Simulation summary

Tl4C2SeS5 [C2] by LAK (remark: doubtful: it includes the strain energy of another functional's geometry) => energy of mixing from Tl2CS3 and Tl2CSe3 in the C2/c structure -1.362 meV/atom